Calculated properties

We ran r²SCAN on the B5Ir3Mo2 (011) surface in Imm2 (top layer Ir, then B, B, Ir and B) and found that its workfunction is 5.33 eV.
We ran DD-RSH-CAM on a K_i center in KTP-type KO5PSn (remark: further charges may be stable) and found that its (0/+) donor level above the valence band is 6.97 eV and its (0/+) donor level below the conduction band is 0.83 eV.
When the Ga3Sc5 (0001) surface in P63/mcm (top layer Sc3Ga3, then 2 Sc and, on the other side, top layer 2 Sc, then Sc3Ga3) is calculated with r²SCAN, the averaged surface energy E_surf is 1.32 J/m² and the mean direction-averaged surface stress (tensile positive) is -0.1 N/m.
We ran r²SCAN on the (101) surface of Ba3TiO5 in I4/mcm (ending in half a plane of O over O and Ba, from the bulk band edges) and found that its IP is 4.28 eV.